amorphous InGaZnO4 (cooled at 270 K/ps), Zn atom (neighbours O at 1.95, 2.01, 2.04 and 2.47 Å; H at 1.70 Å; nearest metal Zn at 3.01 Å; 1.7 Å from the defect) at an O vacancy holding one H (charge +1; as H on metal; the missing O was bonded to 2 In and 2 Zn; nearest metals Zn at 1.7 Å, Zn at 2.0 Å, In at 2.1 Å, In at 3.0 Å and In at 3.5 Å) by r²SCAN (remark: such values missed their lab check; a learned potential made the glass) => quadrupole coupling C_Q of ⁶⁷Zn 11.2 MHz, field-gradient asymmetry η 0.71